double perovskite LiLa₂TaO₆, (010) face, 11.5 Å film by vdW-DF-cx (remark: doubtful: it includes the strain energy of another functional's geometry) => γ_surf 1.43 J m-2
Pb3Sn2SeTe4 (space group I4mm), (100) surface, 6.7 Å film by GGA-PBE (remark: doubtful: it includes the strain energy of another functional's geometry) => γ_surf 0.36 J m-2
hexagonal close-packed lead, (0001) face, 17.5 Å film by GGA-PBE => γ_surf 0.25 J m-2 [measured: Pb (fcc, Fm-3m): mean surface energy = 0.56 J/m²]
Hf1 Ni1 Si2 (space group Pmn2₁), (100) face, 7.7 Å film by GGA-PBEsol => γ_surf 1.60 J m-2
C40 tungsten disilicide, (0001) face, 4.4 Å film by rVV10 (remark: doubtful: it includes the strain energy of another functional's geometry) => γ_surf 2.17 J m-2
As1 Ga2 N1 (space group P3m1), (112̄0) face, 5.4 Å film by RPBE (remark: doubtful: it includes the strain energy of another functional's geometry) => γ_surf 0.19 J m-2
ordered PtGe₀.₅Si₀.₅ (space group Pmc2₁), (010) face, 12.2 Å film by PET-OMat-S (machine-learned potential) => γ_surf 1.48 J m-2
I1 Sb1 Te2 (space group Pmma), (001) face, 5.7 Å film by PET-MAD-S 1.6 (machine-learned potential) => γ_surf 0.29 J m-2
α-iron, (110) face, 5.9 Å film by MEAM (force field) => γ_surf 2.35 J m-2 [measured: Fe (Im-3m): mean surface energy = 2.17 J/m²]
Be3Zn3S4Se2 (space group Cm), (010) surface, 16.8 Å film by GGA-PBE => γ_surf 0.39 J m-2
sodium carbide (NaC) (space group I4₁/acd), (110) face, 11.8 Å film by GGA-PBE (remark: doubtful: it includes the strain energy of another functional's geometry) => γ_surf 0.43 J m-2
Rb3BrI2 (space group P4/mmm), (110) surface, 12.1 Å film by RPBE+D3 (remark: doubtful: it includes the strain energy of another functional's geometry) => γ_surf 0.23 J m-2
zinc-blende gallium nitride (space group F4̄3m), (110) face, 9.5 Å film by SevenNet-0 (machine-learned potential) => γ_surf 1.58 J m-2
epsilon-AuSn₂, (100) face, 10.6 Å film by r²SCAN (remark: doubtful: it includes the strain energy of another functional's geometry) => γ_surf 0.62 J m-2
thenardite (sodium sulfate), (010) face, 4.9 Å film by rSCAN (remark: doubtful: it includes the strain energy of another functional's geometry) => γ_surf 0.36 J m-2
As1 In3 N1 P1 (space group P3m1), (112̄0) face, 6.0 Å film by r2SCAN+rVV10 (remark: doubtful: it includes the strain energy of another functional's geometry) => γ_surf 0.70 J m-2